Computed values

formula & space group & system & method & remark & result \\
\hline
H2 adsorbed on Ru(10-15) precovered with 2.4 Me-amd per nm² & - & 1.69 nm² cell, Me-amd: N,N'-dimethylacetamidinate & rev-vdW-DF2 & an adsorbed state may be short-lived; it may split as it lands & shortest H–Ru bond length between adsorbate and surface 1.71 Å; d(H–H) in the adsorbate 0.98 Å \\
hydroxylated α-cristobalite SiO$_{2}$(101) (single silanols, 4.9 OH/nm²) & - & band of the antisymmetric deformation of CH3 bonded to C (2 modes per cell) at the reacting site after the step O-H* + Hf(MeCp)2Me(OMe) → O-Hf(MeCp)Me(OMe)* + MeCpH, computational cell 1.6 nm² in area & r2SCAN+rVV10 & the product may have lower forms & weight of the assigned motion in the band 78 % \\
surface reaction SiH$_{2}$Cl$_{2}$* → SiH$_{2}$Cl* + Cl* on silicon-terminated CoSi$_{2}$(111) precovered with 1.8 PF$_{3}$/nm² & - & slab area 1.12 × 10⁻¹⁴ cm² per cell & harmonic transition-state theory on RPBE//rev-vdW-DF2 & - & log₁₀(k_−1/s⁻¹), reverse step, per site with θ = 1 for each reacting adsorbate, T = 300 °C 1.5; log10 γ (reaction probability per gas-phase collision with the surface, no blocking by the layer, 300 °C) -14.0 \\
N$_{2}$ on the Ge(100)-(2×1):Cl surface, one Cl on every dimer atom & - & adsorbed without dissociation, 0.78/nm² & r2SCAN+rVV10 & - & Bader charge on the adsorbate (net, positive for electron loss) 0.00 e; adsorption-induced change in vacuum level, ΔE$_{vac}$ -0.01 eV \\
Hf$_{2}$Si$_{2}$O$_{5}$N$_{2}$ glass & - & reaction Si-N + HCl → Si-Cl + H-N of one molecule with one Si-N bond, at one 1.75 Å bond picked for a low transition state, with the attacked Si bonded to 2 O and 2 N, and the leaving N to 3 Si at angles of 110° and 120° to the bond, with the molecule beside it, before it reacts & r2SCAN+rVV10 & a learned potential made the glass; other bonds change too & Si–N distance (attacked atom to leaving atom) 1.76 Å; distance from the molecule-derived Cl to the attacked Si site 3.33 Å; Cl–H distance (Cl from the molecule, H the transferred atom) 1.50 Å; leaving N–transferred H separation 3.68 Å \\
the first intermediate in the aqueous cleavage of the Ge-N bond of GeF3-NH2 (a cluster model of the oxidised surface of a nitride of Ge) by HCl & - & 3 further explicit waters, etchant at 1 mol/L, its parts already together, associative path; at this point: adduct & ωB97M-V/SMD//B3LYP-D4 & - & Ge(central)–N(leaving) Wiberg index 0.78; net atomic charge of the germanium centre from intrinsic atomic orbitals 1.66 e; IAO partial charge of the leaving nitrogen atom -0.92 e; Wiberg bond index of the newly formed Ge–Cl bond 0.84 \\
added oxygen atom in amorphous Ti$_{35}$Al$_{15}$N$_{50}$ & - & in one cell, at the highest saddle of the easiest endless path, with nearby atoms Al 1.75, Al 1.81, Al 1.93, Al 2.18 Å away, without zero-point energy & r2SCAN & not checked against measurements; the glass itself settled at a saddle, which makes this unsure; one hop may have a higher saddle; for H in metallic glasses such barriers are mostly above the measured ones; a learned potential made the glass & energy barrier to permeation per permeating atom measured from gas-phase O$_{2}$ (S = 1) -2.26 eV; activation energy of the diffusion coefficient 3.34 eV \\
rutile GeO$_{2}$ & P4$_{2}$/mnm & tungsten-on-germanium substitution, defect charge +2, conc. 1E20 cm-3, w/o free-carrier scattering, directional avg. & PBEsol (partly with r2SCAN force constants) + T-matrix and Boltzmann transport & the same calculation in r2SCAN missed its lab check on dopants that give free carriers; the defect's scattering is probably a little low; rough, as a distortion around the defect is nearly unstable & lattice thermal conductivity (T = 300 K, boundary mean free path Λ$_{b}$ = 20 nm) 11.4 W m-1 K-1; lattice thermal conductivity (T = 300 K, boundary mean free path Λ$_{b}$ = 100 nm) 18.2 W m-1 K-1; lattice thermal conductivity (T = 300 K, boundary mean free path Λ$_{b}$ = 1000 nm) 25.7 W m-1 K-1 \\
In-Zn-O in the amorphous phase (In:Zn at. ratio 2:1) & - & Zn atom (bonded to 4 O; 3.83 Å from the defect) at interstitial H (charge -1; as a hydroxyl; nearest metals Zn at 2.5 Å, Zn at 2.6 Å, Zn at 2.6 Å, In at 2.7 Å and In at 2.8 Å) & r2SCAN & such values missed their lab check; a learned potential made the glass; it may ionize in a larger cell; metals trap two of the electrons, and in HSE06 such forms are almost never as stable as charge +1 & ⁶⁷Zn quadrupole coupling C_Q (eQV_zz/h) 25.7 MHz; EFG asymmetry parameter η 0.52 \\
reaction IrO(EtCp)* → IrO* + (EtCp)* on Ir(100) & - & - & harmonic transition-state theory on RPBE//rev-vdW-DF2 & an adsorbate's ring lies on the surface, and has nearly left its metal & log10(k$_{f}$/s⁻¹) at 200 °C 11.2; log10(k$_{f}$/s⁻¹) at 300 °C 11.6; log10(k$_{f}$/s⁻¹) at 400 °C 12.0 \\
corundum (Al$_{2}$O$_{3}$) & - & complex of a vacant oxygen site and a carbon-on-aluminum substitution, total magnetization (μB): 0 for q = +3, 1 for q = +2, metastable minimum for q = +3 & r2SCAN & one charge is never the lowest (negative U); the carrier changes its orbital on the way; such barriers missed their lab check, and real ones can be far lower & E$_{b}$ (Marcus), electron capture, q = +3 0.82 eV; classical hole capture barrier at charge +2 from the configuration coordinate diagram 0.01 eV; Marcus-theory energy barrier to hole capture, initial charge +2 0.00 eV \\
hydroxylated monoclinic HfO$_{2}$ (-111) facet with 2.3 terminal OH and 2.3 μ-OH groups per nm² & - & O atom (in C6H14O3V; bonded to V) of the adsorbed product of the step O-H* + VO(OiPr)3 → O-VO(OiPr)2* + iPrOH, coverage = 0.76/nm2 & r2SCAN on r2SCAN+rVV10 geometries & the product may have lower forms & ground-state Bader charge of O -0.78 e; Bader charge on O in the core-hole state, including the charge of the hole -0.51 e; screening electrons gained by the adsorbate with the core hole (Bader count, which overstates charge transfer) 0.40 \\
acid hydrolysis of the Cd–S bond in the CdS cluster model Cd(OH)(H$_{2}$O)$_{2}$-SH by aqueous H$_{3}$O⁺ & - & 3 more waters included explicitly, 1 mol dm⁻³ etchant, proceeds by hydrolysis & PBE0-D3(BJ)/SMD//B3LYP-D4 & this method missed its lab check; the metal has fewer neighbors than in many solids, so may react far more easily than its film; the metal may hold too few waters; ωB97M-V's barriers on metals are below measured ones & maximum Gibbs energy rise from the reactants or any minimum to a later transition state at 25 °C 56.8 kJ/mol; log10 of the per-bond transition state theory rate in s⁻¹ at 25 °C in 1 M etchant 2.8 \\
Co & P6$_{3}$/mmc & isolated [10-10] nanowire with a diameter of 1.19 nm, made, 46-atom repeat unit, axial transport at 300 K & PBEsol & not checked against measurements; a lower magnetic state may have been missed & G$_{ball}$ 11.1 G₀; specific ballistic conductance G$_{b}$/A 0.772 ×10¹⁵ S/m²; specific ballistic conductance (G/A) divided by its bulk value 0.710; relative conductivity σ/σ$_{bulk}$ (constant-τ approximation, same τ for both) 0.628; ratio of majority-spin to total ballistic conductance 53 % \\
bilayer of GaSe-type GaInS2 (S-In-Ga-S from the bottom) on HfSe2 midway between AbC AccA and AbC BaaB stacking & - & stacking listed bottom to top, anions in uppercase, layers strained to a common in-plane lattice constant & optB86b-vdW & not checked against measurements & change in electrostatic potential from the bottom vacuum to the top vacuum 317.2 mV \\
InGaZnO4 & P2/m & interstitial O next to interstitial O, with its cations ordered, net spin 0 μB at charge 0 and 1 μB at charge -1, in a metastable form at charge 0 & HISS & a lower electronic state was found; it has rearranged away from the named sites; one charge is never the lowest (negative U); the pair isn't bound at some charges; one vibration describes it poorly; from an extrapolated curve; such values missed their lab check & Huang–Rhys factor in charge state -1, starting from the geometry of charge state 0 130 \\
InN (space group P6_3mc) doped with 4.5×10²⁰ cm⁻³ of C replacing 1.39% of the In atoms & - & neutral dopant array, unrelaxed cell (undoped r2SCAN lattice), site symmetry m, SOC off & LAK on r2SCAN geometries & not checked against measurements & number of conduction electrons per impurity atom 1 \\
GaP & - & titanium-on-gallium substitution, charge -1, spin 1, about Td symmetry, nucleus: Ga with 4 P at 2.35 to 2.36 Å, 7.72 Å from the atom with the most spin, mean of 12 alike & HSE06 & the isotropic part lacks core polarization & ⁶⁹Ga A-tensor eigenvalue of least magnitude 1.70 MHz; middle principal value of A(⁶⁹Ga) by magnitude 1.72 MHz; gallium-69 hyperfine parameter along the principal axis of strongest coupling 1.91 MHz \\
Ni & Fm-3m & freestanding 3-nm-thick (111)-oriented thin film, 15-layer slab & PBEsol & this method missed its lab check on elements' work functions & WF 5.22 eV \\
a single Zn adatom on bare InAs(110) & - & - & transition-state theory on rev-vdW-DF2 with r2SCAN+rVV10's prefactor & the same calculation in r2SCAN+rVV10 missed its lab check on barriers & hop frequency per pathway in the easiest direction at 25 °C 2.4e+06 s⁻¹; hop frequency per pathway in the easiest direction at 100 °C 4.1e+07 s⁻¹; hop frequency per pathway in the easiest direction at 250 °C 1.1e+09 s⁻¹; hop frequency per pathway in the easiest direction at 400 °C 6.4e+09 s⁻¹ \\
NbC & Fm-3m & palladium impurity atoms dissolved, rich limits from the elemental reference phases or the onset of spontaneous vacancy formation, neglecting secondary compound phases & optB86b-vdW on r2SCAN geometries & not checked against measurements; this route is in doubt & Q$_{int}$ (equilibrium, Nb-rich, from the most stable site) 6.72 eV; Q$_{int}$ (equilibrium, C-rich, from the most stable site) 6.60 eV \\
TaN & P-6m2 & iodine hopping between interstitial positions, I on the N site with that N atom displaced, slowest direction, along [001] & RPBE + harmonic transition-state theory on rescaled r2SCAN geometries and vibrations & not checked against measurements; the small cell strains the interstitial, raising its energy; the small cell strains the saddle, raising its energy; one saddle of the network is mostly a move of host atoms, with an assumed prefactor; a lower path may have been missed; most of the impurity would be trapped at vacancies, so a measured diffusivity would be lower & log₁₀[D(100 °C)/(m² s⁻¹)] -97.1; log₁₀[D(400 °C)/(m² s⁻¹)] -57.0; log₁₀[D(800 °C)/(m² s⁻¹)] -38.4; effective activation energy of diffusivity, −k$_{B}$ d(ln D)/d(1/T), at 400 °C 6.67 eV; base-10 logarithm of the Arrhenius prefactor for diffusion in m²/s at 400 °C -7.1 \\
ordered AlSb$_{0.5}$As$_{0.5}$ & P-4m2 & carbon-on-antimony substitution, ordered phase of the alloy & DD-RSH-CAM & this method missed its lab check & highest thermodynamically stable charge state 0.00 e; lowest stable charge state q -1 e \\
AlN & - & complex of a scandium-on-aluminum substitution and a carbon-on-nitrogen substitution, charge +3, C1 symmetry, local vibrational mode: the only one, mainly a stretch of N-C & PBEsol at r2SCAN's lattice & - & wave number within the harmonic approximation 1158 cm-1 \\
Ga,P-codoped polar orthorhombic Hf$_{0.5}$Zr$_{0.5}$O$_{2}$ (Pca2₁) with 3.12% Ga and 3.12% P on the cation sites & - & zero pressure, single Hf$_{15}$Zr$_{15}$GaPO$_{64}$ SQS realization, lowest switching path found with all atoms free to move independently, 32 f.u. & r2SCAN+rVV10 & - & volume per cation site (TS) 33.45 Å³; theoretical bandgap (at the transition state) 4.29 eV \\
anatase TiO2 (I41/amd) with Si on 6.25% of the Ti sites (1.8×10²¹ cm⁻³) & - & periodic array of neutral dopants, at the undoped r2SCAN lattice & r2SCAN & not checked against measurements & mean Δa/a$_{0}$ (free cell) -0.511 %; fractional change in the c lattice constant if the supercell were relaxed -0.498 %; fractional change in lattice spacing normal to c if the supercell were relaxed -0.518 %; dopant lattice expansion coefficient β = (Δa/a)/N -2.79 Å³; theoretical change in E$_{g}$ due only to the lattice strain from the dopants 0.020 eV \\
ZrB$_{2}$ & P6/mmm & tantalum hopping between interstitial positions & RPBE on r2SCAN geometries & not checked against measurements; may not be converged with the cell's size & formation energy of the highest transition state for Ta migration, referenced to bulk Ta 14.42 eV \\
Ga-Zn-O in the amorphous phase (Ga:Zn at. ratio 1:1) & - & Ga atom (bonded to 4 O at 1.82 to 1.89 Å) (the higher in coupling of 2 such), no defects, quench #7 & LAK on r2SCAN geometries & such values missed their lab check; a learned potential made the glass & ⁷¹Ga quadrupolar coupling constant C_Q -12.8 MHz \\
Ga-Zn-O in the amorphous phase (Ga:Zn at. ratio 1:2) & - & O atom (bonded to 1 Ga and 3 Zn; 2.64 Å from the defect) at interstitial H (charge +1; as a hydroxyl; nearest metals Ga at 2.2 Å, Ga at 2.4 Å, Zn at 2.5 Å, Zn at 2.7 Å and Zn at 2.9 Å) & HSE06 on r2SCAN geometries & such values missed their lab check; a learned potential made the glass & ¹⁷O quadrupolar coupling constant C_Q -3.27 MHz \\
CF$_{4}$ on GaN(0001), top Ga atoms three-quarters OH-terminated and one-quarter H$_{2}$O-terminated & - & adsorbed without dissociation, 0.95/nm² & r2SCAN+rVV10 & the slab has an unscreened polarization field; the surface is metastable, as it has a lower form & Bader charge on the adsorbate (net, positive for electron loss) -0.01 e; adsorption-induced change in vacuum level, ΔE$_{vac}$ 0.01 eV \\
bare Rh(111) & - & N atom (in C2H6N; bonded to 2 C, and to 2 Rh of the surface) of reacted Ta(NMe2)5 (split into C8H24N4Ta (on Rh) and C2H6N (on Rh)), coverage 1.01 per nm² & RPBE ΔSCF on r2SCAN+rVV10 geometries & not checked against measurements; other products may be lower & core-level N 1s binding-energy shift (relative to N bonded to 2 C and Ta in gaseous Ta(NMe2)5, a mean over 5 such atoms, after adding the adsorbate-free surface's work function) 0.64 eV \\
CO adsorbed on Si-terminated MnP-type RhSi(011) (axes b < a < c) precovered with 3.8 Cl per nm² & - & 1.58 nm² cell & rev-vdW-DF2 & - & shortest C–Rh bond length between adsorbate and surface 1.96 Å; C–O bond length in the adsorbate 1.16 Å \\